Calculated properties

- Ag-for-Sn substitution in a freestanding monolayer of SnO: r2SCAN+rVV10 most stable charge with Fermi level in mid gap -1 e
- Cl adatom on free-standing monolayer 2H-WS2: HSE06 most stable charge with Fermi level in mid gap 0.00 e, highest stable charge 1 e, lowest stable charge -1 e
- C_B in free-standing monolayer h-BN: HSE06 most stable charge with Fermi level in mid gap 1 e, highest stable charge 1 e, lowest stable charge 0.00 e
- W adatom on free-standing monolayer 2H-MoTe2: rev-vdW-DF2 most stable charge with Fermi level in mid gap 0.00 e
- a vacancy of Te in free-standing monolayer 2H-WTe2: r2SCAN+rVV10 most stable charge with Fermi level in mid gap 0.00 e
- bismuth vacancy in free-standing single-layer BiOCl: r2SCAN+rVV10 (remark: a further charge may be stable) most stable charge with Fermi level in mid gap -2 e
- F-for-Se substitution in a freestanding monolayer of InSe: r2SCAN+rVV10 most stable charge with Fermi level in mid gap 1 e
- Te substitutional at the S site of freestanding single-layer 1T-PtS2: dielectric-dependent range-separated hybrid r2SCAN (remark: a charge is only barely stable) most stable charge with Fermi level in mid gap 0.00 e, highest stable charge 1 e, lowest stable charge -1 e
- W monovacancy in 4% biaxially tensile-strained freestanding single-layer 2H-WSe2: HSE06 most stable charge with Fermi level in mid gap 0.00 e, highest stable charge 0.00 e, lowest stable charge -1 e
- O_ad on the S-terminated surface of free-standing monolayer MoSSe (Janus 2H): HSE06 most stable charge with Fermi level in mid gap 0.00 e, only stable charge 0.00 e
- S_Mo defect in freestanding single-layer 2H-MoS2 at +2% biaxial strain: rev-vdW-DF2 most stable charge with Fermi level in mid gap 0.00 e
- Rh on Mo's site in free-standing monolayer 2H-MoSe2: dielectric-dependent range-separated hybrid r2SCAN (remark: a charge is only barely stable) most stable charge with Fermi level in mid gap 0.00 e, highest stable charge 2 e, lowest stable charge -1 e
- F substitutional at the S site of freestanding single-layer 1T-HfS2: dielectric-dependent range-separated hybrid r2SCAN most stable charge with Fermi level in mid gap 1 e, highest stable charge 1 e, lowest stable charge 0.00 e
- 1T-SnS2 (monolayer, free-standing), defect: V_Sn: rev-vdW-DF2 (remark: a further charge may be stable) most stable charge with Fermi level in mid gap 0.00 e
- Sn-for-Ga substitution in a freestanding monolayer of GaSe: dielectric-dependent range-separated hybrid r2SCAN most stable charge with Fermi level in mid gap 1 e, highest stable charge 1 e, lowest stable charge -1 e
- Te on Se's site in free-standing monolayer 1T-SnSe2: HSE06 most stable charge with Fermi level in mid gap 0.00 e, highest stable charge 2 e, lowest stable charge 0.00 e